Calculated properties

decomposition of surface-bound MoOCl$_{2}$ to surface-bound MoOCl and chlorine adatom on Mo(321) by rev-vdW-DF2 (remark: this method missed its lab check; no saddle, as the path falls straight to the products; the top lies below the separated reactants or products) → barrier along the proposed path, relative to the adsorbed reactant -0.04 eV
Ir(hfac)(CO)* dissociation to Ir(CO)* + hfac* on the (211) facet of iridium, hfac: hexafluoroacetylacetonate by RPBE//rev-vdW-DF2 (remark: no saddle was found on the path; the top lies below the separated reactants or products) → barrier along the proposed path, relative to the adsorbed reactant -0.11 eV
the reaction RuO4* → RuO3* + O* on Ru(0001) precovered with 7.9 H per nm², 1.02 nm² cell by RPBE//rev-vdW-DF2 (remark: an adsorbed state may be short-lived; it may split as it lands; no saddle, as the path falls straight to the products; the top lies below the separated reactants or products) → barrier along the proposed path, relative to the adsorbed reactant -0.23 eV
the reaction AlH2(Me-amd)* → AlH(Me-amd)* + H* on Rh(111), Me-amd: N,N'-dimethylacetamidinate by r²SCAN+rVV10//rev-vdW-DF2 (remark: the same calculation in rev-vdW-DF2 missed its lab check; a bond is so stretched that an adsorbate may be little more than its pieces; the path may not begin at the reactant's pose; no saddle was found on the path; the slab's lower magnetic state isn't used) → barrier along the proposed path, relative to the adsorbed reactant 0.00 eV